DFT results

We ran r²SCAN on ZrVNi2Ge4 (P4mm) and found that its magnetic moment is 0.2 μB per atom. When IrNi8 (No. 139) is calculated with AM05, the magnetic moment is 0.6 μB per atom.